Simulation summary

russellite bismuth tungstate, point defect Cr_W / r2SCAN with HSE06 band edges / trap depth Ec − Et (−3/−4) 0.20 eV
Mg₈Pd₂Au (No. 12) / r²SCAN / Au-site Vzz -7.87 ×10²¹ V/m² / EFG asymmetry (Au) 0.65